[DFT (PBE)] tetragonal Br3Cl3Cs2Ge2 (P-4m2), at 1 gigapascals: lattice parameter a = 5.424 Å, cell parameter along the c axis = 10.82 Å, volumetric mass density = 3.952 g/cm^3, average nearest-neighbour interatomic distance = 2.910 Å, shortest Cs–X distance (X in the first shell) = 3.772 Å, distance from cesium to the furthest atom in its first coordination sphere = 3.888 Å